DFT results

When an In atom (in Cl3In; bonded to 3 Cl, and to Ge of the surface) of reacted InCl3 (inserted into a surface Ge-Si bond) on Si0.5Ge0.5(100)-2×1 with 1 ML of H (one on every dimer atom) (coverage 0.82 per nm²) is calculated with PBEsol ΔSCF on r²SCAN+rVV10 geometries (remark: its lab check passed, but had no case like this; one random arrangement of the alloy; its calibration, in a metal, may not carry over; other products may be lower), the binding energy E_b of the indium 3d5/2 level with respect to the vacuum level of the surface without adsorbates (calibrated to one measured line) is 449.44 eV.

We ran r²SCAN ΔSCF on r²SCAN+rVV10 geometries on a surface In atom (bonded to 5 O; 1.5 Å below the adsorbate-free surface's top heavy atom) beside the adsorbed product of the step O-Sn(NMe2)3* + H2O → O-Sn(NMe2)2(OH)* + HNMe2 (earlier: Sn(NMe2)4 binds at O-H and loses NMe2 as HNMe2) on bixbyite-phase In2O3(111) after hydroxylation, with 3.4 OH/nm² in bridging positions (coverage 0.56 per nm²) (remark: its lab check passed, but had no case like this; its calibration, in a metal, may not carry over; the product may have lower forms) and found that its binding energy E_b of the indium 3d5/2 level with respect to the vacuum level of the surface without adsorbates (calibrated to one measured line) is 448.68 eV.

We ran r²SCAN ΔSCF on r²SCAN+rVV10 geometries on a surface In atom (bonded to 3 P, and to F of the adsorbate; 0.3 Å below the adsorbate-free surface's top heavy atom) beside the adsorbed product of the step WF6 → WF5* + F* on clean InP(110) surface (coverage 0.68 per nm²) (remark: its lab check passed, but had no case like this; its calibration, in a metal, may not carry over; the product may have lower forms) and found that its binding energy E_b of the indium 3d5/2 level with respect to the vacuum level of the surface without adsorbates (calibrated to one measured line) is 449.15 eV.